[DFT (LDA)] monoclinic InAl2N3 [Cm]: unit-cell parameter a = 11.90 Å, b-axis length = 3.210 Å, cell parameter along the c axis = 7.612 Å, angle β between the conventional lattice vectors a and c = 104.8 °
[DFT-PBEsol] monoclinic Pd3NiGe2Si2 [Pm]: unit-cell parameter a = 5.536 Å, b-axis length = 3.477 Å, cell parameter along the c axis = 6.048 Å, density ρ = 8.264 g cm⁻³, mean nearest-neighbor separation = 2.401 Å, average nearest-neighbor distance around Ni (CN = 6) = 2.419 Å
[DFT-PBEsol] CrOBr, sheet: unit-cell parameter a = 3.254 Å, b-axis length = 3.831 Å, mean nearest-neighbor separation = 2.126 Å, thickness between the outermost atoms = 5.316 Å, average nearest-neighbor distance around Br (CN = 2) = 2.450 Å
[DFT-r2SCAN] rhombohedral ordered Ga0.6Al0.4N [R3m]: unit-cell parameter a = 3.147 Å, cell parameter along the c axis = 38.56 Å